PBEsol predicts that NaLiNb2O4 [P-6m2] (2 + 2 superlattice) has a me* of 1.39 m₀. LDA predicts that LiMgTeI [R3m] has a me* of 0.21 m₀. PBEsol gives Fr3LuF6 [I4/m] a me* of 0.38 m₀. mBEEF gives potassium hexachloroplumbate [P-3m1] a me* of 0.61 m₀. MGGAC predicts that Cd2Zn3Se2Te3 [R3m] has a me* of 0.18 m₀. mBEEF gives Ca5Bi2O2 [P4/mmm] a me* of 0.21 m₀. r2SCAN predicts that CsRbLi4Sb2 [Pmm2] has a me* of 0.27 m₀. PBEsol gives Y2ScCu2AgO6 [C2] (remark: doubtful) a me* of 0.72 m₀. PBEsol predicts that TiAuAl [F-43m] has a me* of 0.60 m₀. optB88-vdW predicts that LiHgCl3 [C2/m] has a me* of 0.47 m₀. r2SCAN predicts that RbK2TlBr4 [P2/m] has a me* of 0.61 m₀. AM05 predicts that InAlBAs3 [Cm] has a me* of 0.32 m₀. r²SCAN+D4 gives CaMgAsN3 [P21] a me* of 0.33 m₀. r2SCAN predicts that Ba2CaSbBr2Cl [P4/mmm] has a me* of 0.44 m₀. vdW-DF-cx gives TiSn2S3Se3 [P3m1] (remark: doubtful: the gap is so narrow that the bands may be inverted) a me* of 0.73 m₀. PBEsol gives ScMoN3 [Pmc21] a me* of 0.64 m₀.